Calculated properties

Sn2Si4C3Ge3 (No. 8) / PBEsol / average distance from Sn to its 2 nearest neighbors: 2.248 Å
Sn4Si4C5Ge3 (No. 6) / r2SCAN / average distance from Sn to its 2 nearest neighbors: 2.209 Å